Crystal; Symmetry; System; observed; Theory; Result
LaThTe2Cl3; Cmcm; -; -; HSE06 hybrid DFT; calculated band-gap energy 1.22 eV
CsBiP2S6; Pc; -; -; r²SCAN+rVV10; "density 3.70 g/cm³; signed distance to the hull of all other phases (positive above) 55 meV atom⁻¹; crystal binding energy relative to isolated atoms 3.48 eV per atom"
potassium aluminium tetrafluoride; P4/mbm; -; -; r2SCAN meta-GGA; "density 3.03 g/cm³; signed distance to the hull of all other phases (positive above) -4 meV atom⁻¹; crystal binding energy relative to isolated atoms 4.97 eV per atom"
rubidium iodate; R3m; -; density = 4.471 g/cm³ (305 K); DFT (PBE); "density 4.32 g/cm³; signed distance to the hull of all other phases (positive above) -133 meV atom⁻¹; crystal binding energy relative to isolated atoms 3.21 eV per atom"
NaCrF3; C2/c; -; -; r²SCAN+rVV10; "largest atom-resolved magnetic moment 3.08 μ_B; μ_0M_s 0.00 T; energy change from FM to the most stable non-FM ordering -2 meV per magnetic atom"
willemite-II Si3N4; I-43d; -; "Si3N4 (hexagonal): cohesive energy = 5.93 eV per atom (atomization energy from thermochemical data at 298 K); Si3N4 (phase not stated): density = 3.1 g/cm³ (bulk)"; DFT (PBE); "density 3.41 g/cm³; signed distance to the hull of all other phases (positive above) 99 meV atom⁻¹; crystal binding energy relative to isolated atoms 5.93 eV per atom"
Mo2TcO8; C2/m; -; -; r²SCAN+rVV10; formation enthalpy -1.96 eV per atom
La5Cr3Tc3O18; Cm; double counting: following, kelvin: 600; -; PBEsol+DMFT at 600 K, paramagnetic; "DMFT gap in the paramagnetic phase 1.7 eV; DMFT long-time local moment along one axis in the paramagnetic state, maximum over sites 2.9 μ_B; largest equal-time local moment along one axis in DMFT 3.03 μ_B"